First-principles data

| formula | symmetry | case | theory | result |
|---|---|---|---|---|
| orthorhombic Zr5SnGe2 (zirconium tin germanide) | #69 | Zn_Sn, 1 in every 4 substituted | WC | mean density of states in a window of roughly ±0.4 eV centred on EF 1.014 states/eV per atom |
| monoclinic intermetallic LaGa3 | #12 | Zn_Ga (site 3 of 3), 1 in every 24 substituted | r2SCAN meta-GGA | mean density of states in a window of roughly ±0.4 eV centred on EF 0.241 states/eV per atom |
| Pt5Pd3 | R-3m | neutral Pd vacancy, 32-atom cell | HSE06 hybrid DFT | mean density of states in a window of roughly ±0.4 eV centred on EF 1.135 states/eV per atom |
| orthorhombic CoAsS | #31 | - | HSE06 hybrid DFT | mean density of states in a window of roughly ±0.4 eV centred on EF 0.009 states/eV per atom |
| LaCrFeP2 | I-4m2 | Cu substituting for Fe, 1 in 5 | r2SCAN meta-GGA | mean density of states in a window of roughly ±0.4 eV centred on EF 0.538 states/eV per atom; degree of spin polarisation around EF 5.42 %; cell spin magnetic moment 17.94 Bohr magnetons; maximum site-projected spin moment 2.250 Bohr magnetons |
| monoclinic Mo3TaS4Te4 | #6 | - | vdW-DF2 | mean density of states in a window of roughly ±0.4 eV centred on EF 0.316 states/eV per atom |
| TiNiAl2 | P3m1 | Au substituting for Ni, 1 in 9 | HSE06 hybrid DFT | mean density of states in a window of roughly ±0.4 eV centred on EF 0.500 states/eV per atom |
| trigonal TaTi2C2N | #164 | Va_Ta^×, 24-atom supercell | DFT-LDA | mean density of states in a window of roughly ±0.4 eV centred on EF 0.237 states/eV per atom |
| cubic SnPtGe (tin platinum germanide) | #216 | Va_Ge^×, 24-atom supercell | HSE06 hybrid DFT | mean density of states in a window of roughly ±0.4 eV centred on EF 0.291 states/eV per atom |
| tetragonal intermetallic La2Pd2Bi | #127 | Va_Bi^×, 30-atom supercell | HSE06 hybrid DFT | mean density of states in a window of roughly ±0.4 eV centred on EF 0.492 states/eV per atom |
| Ti4RuNi3Si4 | Pm | neutral Ru-on-Ti antisite (site 1 of 4), 24-atom cell | WC | mean density of states in a window of roughly ±0.4 eV centred on EF 0.679 states/eV per atom |
| trigonal intermetallic Pt2In3 | #164 | Ir_Pt, 1 in every 12 substituted | TM | mean density of states in a window of roughly ±0.4 eV centred on EF 0.255 states/eV per atom |